First-principles data

At the PBE level, oxygen on the arsenic site (O_As) in ordered Ga₀.₅Al₀.₅As₀.₅Sb₀.₅ in R3m, #160 (sublattice concentration 1/7) (remark: doubtful) shows a net magnetic moment of the simulation cell (spin only) of 0.331 μ_B and a maximum site-projected spin moment of 0.049 μ_B.
At the PBEsol+D3(BJ) level, the BeZn₂SSe₂(11-20) surface in P3m1, #156 (3.8 Å thick layer) shows a theoretical smallest direct gap of 3.109 eV.
According to r2SCAN, a (110) film of TaNi2 (about 11 Å thick, with Ti for the outermost Ni) has a density of electronic states g(E) within roughly 0.2 eV on either side of the Fermi level of 1.143 states/eV per atom.
According to r2SCAN+SOC, the (100) surface of Ag2S in P43212 (4.5 Å film) (remark: doubtful: it includes the strain energy of another functional's geometry) has a surface energy per unit area of 0.4 J m-2.
According to TPSS, titanium on the zirconium site (Ti_Zr) in Zr₂TaC₂N in I4/mmm, #139 (sublattice concentration 1/10) (remark: doubtful: it includes the strain energy of another functional's geometry) has an energy of substitution of 0.2 eV.
According to PET-OMAD-S+D3(BJ) (machine-learned potential), Bi2Sb2STe2Se3 in Pm has a shear modulus (VRH average) of 22.72 GPa, an E_VRH of 58.38 GPa, a maximum zone-centre phonon frequency ω_max of the modelled cell of 225.1 cm⁻¹ and an alloy formation enthalpy from the Pm parent compounds Bi₂Sb₂STe₅ and Bi₂Sb₂SSe₅ of 13.05 meV atom⁻¹.
According to r2SCAN, bismuth on the silicon site (Bi_Si) in ordered PtGe₀.₅Si₀.₅ in P2₁/m, #11 (sublattice concentration 1/8) (remark: doubtful: it includes the strain energy of another functional's geometry) has an energy of substitution of 2.2 eV.
According to MACE-MPA-0 (machine-learned potential), CoRuSi₄ in P4/mmm, #123 (remark: doubtful: the cell and its end members may not have kept one structure) has an alloy formation enthalpy from the Fm-3m parent compounds CoSi₂ and RuSi₂ of -4.343 meV atom⁻¹.
According to PBE, the Cu₃In₂AlO₆(1 0 0) surface in C2/m, #12 (14.3 Å thick layer) has an electron affinity χ of 5.5 eV.
According to PBE, the (1 1 0) facet of tantalum phosphide (TaP) in I4₁md, #109 (3.5 Å thick layer) has a work function φ of 4.2 eV.
According to HSE06@PBE, Sb₂SSeI₂ in Pmc2₁, #26 has a theoretical smallest direct gap of 2.032 eV.
At the r2SCAN level, Te₁₁Se in C2, #5 (remark: doubtful: it includes the strain energy of another functional's geometry) shows a formation energy per atom of 0.0 eV atom⁻¹.
At the r2SCAN level, the dhcp aluminum(0001) surface (4.6 Å thick layer) shows a theoretical band-gap energy of 0.0 eV. When bulk Al (phase not stated) is measured, the band gap is 0 eV (a metal, no gap).
According to PBE+D3(BJ), ordered In₀.₂₅Ga₀.₇₅Sb in Pmm2, #25 (remark: doubtful: it includes the strain energy of another functional's geometry) has a formation energy per atom of -0.1 eV atom⁻¹.
According to PBE, Y substituting for Zr in ZrTiC2 in R-3m (1 in 7) has a density of electronic states g(E) within roughly 0.4 eV on either side of the Fermi level of 0.186 states/eV per atom.
At the PBEsol level, Cl substituting for O (site 2 of 3) in Ba3Zr2O7 in I4/mmm (7.14% Cl) shows a length of lattice vector a of 4.188 angstrom, a lattice parameter c of 22.36 angstrom, an avg. dopant–NN distance (2 neighbors) of 2.520 angstrom and a relative change in volume per atom of 3.635 %.
According to r2SCAN, the (001) surface of Ni in Fm-3m (21.1 Å film) has a surface energy per unit area of 2.6 J m-2. As measured, Ni (Fm-3m) has a mean surface energy of 2.28 J/m² (crystal-vapor).
According to PBE0@PBE, LiBiCl₄ in C2/m, #12 has a theoretical smallest direct gap of 4.754 eV.
At the PET-OMat-S (machine-learned potential) level, lanthanum yttrium oxide (LaYO₃) in P3m1, #156 shows a mean atomic volume of 15 Å³ per atom.
At the PBE+D4 level, the (1 0 0) facet of sodium tellurite (Na₂TeO₃) in Pma2, #28 (21.2 Å thick layer) shows an electron affinity χ of 1.5 eV.
According to GFN1-xTB (tight binding), InGa₄AlN₆ in P3, #143 has a mean atomic volume of 13 Å³ per atom.
According to PET-OMat-S (machine-learned potential), the ordered Hf₀.₅Ti₀.₅O₂(1 0 0) surface in I-4m2, #119 (5.9 Å thick layer) has a surface energy per unit area of 0.8 J m-2.
According to PBE+D3(BJ), a neutral Te vacancy in ZrTe2 in P-3m1 (27-atom cell, Zr-rich) has an energy of formation of 1.5 eV.
At the rVV10 level, the ordered TiSe₀.₅S₀.₅(1 0 0) surface in Imm2, #44 (9.9 Å thick layer) shows a work function φ of 3.9 eV.